Simulation summary

crystal & symmetry & case & theory & result \\
\hline
NiPt3Pd8Tl4 & I4/mmm & - & PBEsol & net magnetic moment 0.03 μB/atom \\
ReSeTe (110) surface & F-43m, #216 & 9.0 Å slab & LDA & calculated band gap 0.00 eV \\
LaAg$_3$Al & I4mm, #107 & - & HSEsol & density of states within about 0.2 eV of the Fermi level 0.629 states/eV per atom \\
Sr$_4$PbS$_5$ (100) surface & I4/mmm, #139 & 6.3 Å slab & HISS & electron affinity 3.49 eV \\